Calculated properties

compound & space group & functional & atomic volume [Å^3/atom] \\
\hline
BaAuNiAs₂ (barium gold nickel arsenide) & I4̄m2 & AM05 & 20.8 \\